1. Tl2ReCl2Br4 [C2/m], (110) surface, 11.5 Å film: SCAN+rVV10 (remark: not the ground state; doubtful: it includes the strain energy of another functional's geometry) γ_surf 0.1 J m-2
2. Y2FeC2 [C2/m], (010) surface, 10.0-Å-thick slab: HSE06 (remark: doubtful: it includes the strain energy of another functional's geometry) γ_surf 1.2 J m-2
3. FeB2 [P63/mmc], (10-10) surface, 9.6-Å-thick slab: optPBE-vdW (remark: doubtful: it includes the strain energy of another functional's geometry) γ_surf 2.5 J m-2
4. RhIn2 [P-62m], (10-10) surface, 19.2-Å-thick slab: PBEsol γ_surf 1.1 J m-2
5. TiNb5Mo6 [Immm], (001) surface, 20.3-Å-thick slab: LDA (remark: doubtful: it includes the strain energy of another functional's geometry) γ_surf 3.0 J m-2
6. Cr2GaC [R-3m], (11-20) surface, 7.1 Å film: HSE12 (remark: doubtful: it includes the strain energy of another functional's geometry) γ_surf 1.6 J m-2
7. Ag5Ga4 [I4/mmm], (110) surface, 14.0 Å film: PBEsol (remark: doubtful: the cells may differ in a second way, such as a distortion that only some of them made, so their differences needn't come from the stated change) γ_surf 0.6 J m-2
8. LaRh2P2 [I4/mmm], (100) surface, 8.3-Å-thick slab: r2SCAN γ_surf 1.4 J m-2